Simulation summary

Compound, Case, Method, Remark, Result
clean copper (111) surface, "ordered monolayer of the carboxylic acid C11H5F17O2 (R-COOH → RCOO* + ½ H2, R = 1H,1H,2H,2H-perfluorodecyl), molecular coverage 3.04 nm⁻², 1 per periodic cell", optB88-vdW on rev-vdW-DF2 geometries, not checked against measurements, energy change per molecule on reaction of the gas with the uncoated surface (negative if energy is released) -1.76 eV
clean α-Al2O3(0001) surface, "ordered monolayer of the phosphonic acid C11H23O3P (R-PO(OH)2 → RPO3H* + H*, R = undec-10-enyl, H* on a surface anion), molecular coverage 5.11 nm⁻², 1 per periodic cell", rev-vdW-DF2, "not checked against measurements; protons moved, so the layer isn't quite the equation's product; includes a rearrangement of the surface", energy change per molecule on reaction of the gas with the uncoated surface (negative if energy is released) -4.18 eV; monolayer formation energy per unit area from the uncoated surface and the gas (negative if favourable) -21.4 eV/nm²
clean tungsten (110) surface, "ordered monolayer of the phosphonic acid C2H7O3P (R-PO(OH)2 → RPO3H* + ½ H2, R = ethyl), molecular coverage 4.04 nm⁻², 2 per periodic cell", r2SCAN+rVV10 on rev-vdW-DF2 geometries, not checked against measurements, energy change per molecule on reaction of the gas with the uncoated surface (negative if energy is released) -3.05 eV; WF of the uncoated surface 5.02 eV
bare (-111)-oriented monoclinic HfO2 surface, "ordered monolayer of the phosphonic acid C11H23O3P (R-PO(OH)2 → RPO3H* + H*, R = undec-10-enyl, H* on a surface anion), molecular coverage 4.58 nm⁻², 2 per periodic cell", optB88-vdW on rev-vdW-DF2 geometries, "not checked against measurements; a proton has passed between the heads, so the equation gives their average form", energy change per molecule on reaction of the gas with the uncoated surface (negative if energy is released) -3.77 eV
bare monoclinic WO3(001), "ordered monolayer of the amine C18H39N (R-NH2 → RNH2*, R = octadecyl), 1.84 molecules per nm², 1 per cell", rev-vdW-DF2, not checked against measurements, energy change per molecule on reaction of the gas with the uncoated surface (negative if energy is released) -2.84 eV; monolayer formation energy per unit area from the uncoated surface and the gas (negative if favourable) -5.2 eV/nm²
anatase-type TiO2 with a clean exposed (101) plane, "ordered monolayer of the amine C6H7N (R-NH2 → RNH2*, R = phenyl), molecular coverage 3.45 nm⁻², 2 per periodic cell", BEEF-vdW on rev-vdW-DF2 geometries, not checked against measurements, energy change per molecule on reaction of the gas with the uncoated surface (negative if energy is released) -1.03 eV
clean molybdenum (110) surface, "ordered monolayer of the carboxylic acid C5H10O2 (R-COOH → RCOO* + ½ H2, R = butyl), molecular coverage 3.58 nm⁻², 1 per periodic cell", BEEF-vdW on rev-vdW-DF2 geometries, "not checked against measurements; a carboxylate has bent over, and binds through its carbon too", energy change per molecule on reaction of the gas with the uncoated surface (negative if energy is released) -2.02 eV